Computed values

tetragonal BaCdIn3 in I-4m2, #119 / r²SCAN / elastic constant C33 74.50 GPa / elastic constant C44 21.95 GPa / ν_VRH 0.276 / longitudinal wave velocity of the polycrystalline aggregate 3.229 km s⁻¹ / polycrystalline transverse sound velocity 1.796 km s⁻¹ / elastic Debye temperature θD 192.8 K
tetragonal CaScSb in I4/mmm, #139 / r²SCAN / elastic constant C33 109.2 GPa / elastic constant C44 30.16 GPa / ν_VRH 0.247 / longitudinal wave velocity of the polycrystalline aggregate 4.788 km s⁻¹ / polycrystalline transverse sound velocity 2.774 km s⁻¹ / elastic Debye temperature θD 302.9 K
MgLaNi2P2 in P-3m1 / GGA-PBEsol / elastic constant C33 138.5 GPa / elastic constant C44 70.25 GPa / ν_VRH 0.285 / longitudinal wave velocity of the polycrystalline aggregate 5.836 km s⁻¹ / polycrystalline transverse sound velocity 3.199 km s⁻¹ / elastic Debye temperature θD 425.2 K
Fe3GaSb2 in P6/mmm / GGA-PBEsol / elastic constant C33 231.1 GPa / elastic constant C44 60.56 GPa / largest normal-mode wavenumber at the simulation cell's Brillouin-zone center 313.8 cm^-1 / largest single-site spin moment (m_max) 1.506 Bohr magnetons / ν_VRH 0.318 / longitudinal wave velocity of the polycrystalline aggregate 4.935 km s⁻¹
rhombohedral Sb2S2Te in R-3m, #166 / rev-vdW-DF2 / elastic constant C33 38.65 GPa / elastic constant C44 27.20 GPa / ν_VRH 0.243
trigonal Pd2AgSn2 in P3m1, #156 / GGA-PBEsol / elastic constant C33 191.5 GPa / elastic constant C44 27.77 GPa / isotropically averaged Drude plasma energy 5.067 eV / in-plane Drude plasma frequency 5.583 eV / unscreened plasma frequency along c 3.830 eV / ρ × λ (directional average) 15.45 10⁻¹⁶ Ω m²
tetragonal La2PtCuC in P4/mmm, #123 / GGA-PBEsol / elastic constant C33 322.5 GPa / elastic constant C44 21.49 GPa / isotropically averaged Drude plasma energy 4.526 eV / in-plane Drude plasma frequency 3.914 eV / unscreened plasma frequency along c 5.551 eV / ρ × λ (directional average) 11.07 10⁻¹⁶ Ω m²
rhombohedral ScInS2 in R-3m, #166 / GGA-PBEsol / elastic constant C33 111.8 GPa / elastic constant C44 28.60 GPa / ν_VRH 0.257 / longitudinal wave velocity of the polycrystalline aggregate 4.738 km s⁻¹ / polycrystalline transverse sound velocity 2.711 km s⁻¹ / elastic Debye temperature θD 322.2 K